Calculated properties

HSE06 ΔSCF on r²SCAN+rVV10 geometries gives a surface Hf atom (bonded to 6 O, and to N of the adsorbate; 1.4 Å below the adsorbate-free surface's top heavy atom) beside intact adsorbed ZrCp(NMe2)3 on amorphous HfO2 bearing 6.7 OH groups per square nanometer (0.84 nm⁻² coverage) (remark: its lab check passed, but had no case like this; one small patch, and a learned potential made the glass; a bond of the surface opens; less sure for a transition metal in a compound) a core-level Hf 4f7/2 binding-energy shift (relative to the substrate's own line) of 0.62 eV.